Calculated properties

r2SCAN gives niobium aluminum carbide (Nb3Al3C) (Fd-3m, no. 227) an energy of the highest-frequency phonon mode of 75 meV.